Simulation summary

formula  space group  system  functional  remark  result
tetragonal Ca₄Sb₂N  I4/mmm  (100) face, 7.1 Å film  r²SCAN+SOC  doubtful: it includes the strain energy of another functional's geometry  γ_surf 0.82 J m⁻²
orthorhombic LuFeO3  Pnma  (100) surface, 5.5 Å film  DFT (PBEsol)  -  D(E) averaged from about 0.2 eV below to about 0.2 eV above E_F 0.534 states/eV per atom; spin polarisation in the vicinity of the Fermi level -64.91 %
hexagonal WNi₃  P6₃/mmc  (0001) face, 4.2 Å film  DFT-LDA  -  D(E) averaged from about 0.2 eV below to about 0.2 eV above E_F 0.839 states/eV per atom
In3Al5N8  Cm  neutral N vacancy (site 1 of 8), 48-atom cell, from the pure elements  HSE06 hybrid DFT  doubtful: it includes the strain energy of another functional's geometry  formation energy E_f 3.25 eV
tetragonal Ge₃Si₅  P4̄m2  neutral Si-on-Ge antisite defect (site 1 of 2), 32-atom cell  GFN1-xTB (tight binding)  -  calculated max. energy gap near E_F 0.244 eV; calculated occupied-unoccupied gap 0.244 eV
Sc2Zr2O7  C2/m  (110) surface, 15.8 Å film  r2SCAN meta-GGA  -  VBM depth below vacuum 7.11 eV
trigonal Nb₂Se₃  P3m1  sheet, 2 layers  rMS-RPBEl  -  D(E) averaged from about 0.2 eV below to about 0.2 eV above E_F 0.463 states/eV per atom
trigonal Hf₂TaSe₄Te₂  P3m1  P-on-Te substitution (next to 3 Hf), 1 in 8  r2SCAN meta-GGA  -  D(E) averaged from about 0.4 eV below to about 0.4 eV above E_F 0.304 states/eV per atom
tetragonal Fe₁₅GaGe₄  P4/mmm  -  DFT (PBEsol)  -  formation energy -0.13 eV atom⁻¹
orthorhombic CaN₆  Fddd  Se-on-N substitution (2-fold site), 1 in 36  vdW-DF-cx  -  total spin moment per cell 1 μ_B; max. atomic spin moment m_s 0.398 μ_B
cubic Ir₂ZnGa  Fm3̄m  neutral Ir-on-Zn antisite defect, 32-atom cell, from the pure elements  DFT (PBEsol)  doubtful  formation energy E_f 1.88 eV
orthorhombic HgZnSe₂  Pmn2₁  -  DFT (PBEsol)  -  G_Hill 19.98 GPa; VRH Young's modulus 53.64 GPa; Poisson's ratio (Hill) 0.342; v_L (polycrystal) 3.473 km s⁻¹; transverse elastic wave velocity in the polycrystal 1.700 km s⁻¹; Θ_D (elastic) 193.2 K
hexagonal ZrO  P-62m  B substituting for O, 1 in 18  MACE-MPA-0 (machine-learned potential)  -  substitution energy E_sub 3.36 eV
hexagonal BaAuSn  P6₃/mmc  (112̄0) face, 7.0 Å film  DFT (PBEsol)  -  γ_surf 0.74 J m⁻²
SrPtGa  P-6m2  neutral Ga vacancy, 24-atom cell, from the pure elements  DFT-LDA  doubtful: it includes the strain energy of another functional's geometry  formation energy E_f 1.98 eV
tetragonal CaCu₄Zn₄  I4/m  (100) face, 8.2 Å film  WC  -  D(E) averaged from about 0.2 eV below to about 0.2 eV above E_F 0.342 states/eV per atom
tetragonal BaPt₂Al₂  P4/nmm  -  r2SCAN meta-GGA  -  atomic volume 21.0 A^3/atom
In2Ga3P2Sb3  Cm  (010) surface, 8.5 Å film  vdW-DF3-opt1  -  EA 4.07 eV
orthorhombic WAlO₄  Cmmm  Re-on-W substitution, 1 in 4  AM05  -  total spin moment per cell 1.026 μ_B
rhombohedral TaNb₂WC₄  R3m  (112̄0) face, 7.8 Å film  r2SCAN meta-GGA  -  average nearest-neighbor distance 2.104 Å; extent of the slab's atomic coordinates along the surface normal 6.460 Å; minimum interatomic distance 1.998 Å
monoclinic In₇GaAs₇Sb  Cm  neutral Ga self-interstitial, 32-atom cell, from the pure elements  SevenNet-l3i5 (machine-learned potential)  -  formation energy E_f 1.63 eV
AuAg  Pmma  (001) surface, 5.0 Å film  vdW-DF-cx  doubtful  work function 5.05 eV
tetragonal CrCuAl  P4/nmm  (110) face, 8.3 Å film  DFT (PBEsol)  -  work function 4.90 eV
tetragonal TaWNb₂Si₄P₄  I4mm  -  rVV10  doubtful: it includes the strain energy of another functional's geometry  energy of mixing ΔE_mix (reference states: TaNbSi₂P₂ and WNbSi₂P₂, both in space group P4mm) -5.367 meV/atom
wurtz-stannite Ag₂CdGeS₄  -  Si-on-Ge substitution, 1 in 4  HSE06 hybrid DFT  -  cell parameter a 7.798 Å; b-axis lattice constant 7.123 Å; lattice parameter c 6.649 Å; ⟨d_NN⟩ (dopant site, 4-fold coordination) 2.139 Å; volume change per atom -0.841 %
Nb₃WTe₈  -  sheet  PET-MAD-S 1.6 (machine-learned potential)  -  formation energy -0.41 eV atom⁻¹
pyrite PdN2  Pa-3  (001) surface, 4.8 Å film  HISS  doubtful: it includes the strain energy of another functional's geometry  γ_surf -1.41 J m⁻²
orthorhombic Mg₂ZnS₂Se  Cmc2₁  (100) face, 17.9 Å film  HISS  -  calculated E_g^dir 4.297 eV
monoclinic TiAu₉  C2/m  -  DFT (PBEsol)  -  Θ_D (elastic) 186.1 K
tetragonal PtAuAl₄  P4/mmm  Pb-on-Al substitution, 1 in 16  r2SCAN meta-GGA  doubtful  substitution energy E_sub 1.78 eV
triclinic Pt₈SeS₇  P1  -  HLE17  -  calculated energy band gap 0.31 eV
hexagonal FrYO₂  P6₃/mmc  F-on-O substitution, 1 in 16  r2SCAN meta-GGA  -  cell parameter a 3.583 Å; lattice parameter c 14.05 Å; ⟨d_NN⟩ (dopant site, 3-fold coordination) 2.471 Å; volume change per atom 1.387 %